a Si dangling bond (backed by three O) near the interface of SiO2 on Si(001) (model 4), 3.3 Å into the amorphous SiO2 from interface 1, total charge 0, reaction: Si• + HF → Si-F + H
functional: r²SCAN
remark: one path at one site in one model; the released atom ends up bonded, not free; the reactants have a lower arrangement; only H's modes are counted, with one too many at the saddle; not checked against measurements
change in forward barrier height due to zero-point energy, for hydrogen: -0.063 eV
ZPE correction to the forward barrier (D): -0.045 eV
ZPVE correction to the reverse reaction barrier with H: -0.075 eV
zero-point vibrational energy correction to the reverse activation barrier, deuterium isotope: -0.053 eV
zero-point energy contribution to ΔE of reaction, with hydrogen: 0.012 eV
zero-point energy correction to the reaction energy, with deuterium: 0.009 eV

Si dangling bond with three Si back-bonds in the near-interface region of Si(001) covered by HfO2, 0.6 Å into the Si from interface 1, the upper (001) face of Si against HfO2, total charge 0, reaction: Si-H + NH3 → Si-NH2 + H2
functional: r²SCAN
remark: one path at one site in one model; the bonds that change differ from those named; only H's modes are counted, with one too many at the saddle; not checked against measurements
change in forward barrier height due to zero-point energy, for hydrogen: -0.079 eV
ZPE correction to the forward barrier (D): -0.056 eV
ZPVE correction to the reverse reaction barrier with H: 0.071 eV
zero-point vibrational energy correction to the reverse activation barrier, deuterium isotope: 0.050 eV
zero-point energy contribution to ΔE of reaction, with hydrogen: -0.150 eV
zero-point energy correction to the reaction energy, with deuterium: -0.106 eV